Simulation summary

According to DFT-PBEsol, CaBa2B2Se4S2 (space group No. 2) has a lattice parameter a of 6.672 angstrom, a lattice constant b of 6.743 angstrom, a c-axis lattice parameter of 8.035 angstrom, a D_calc of 4.266 g cm⁻³ and a mean nearest-neighbour distance of 2.213 angstrom.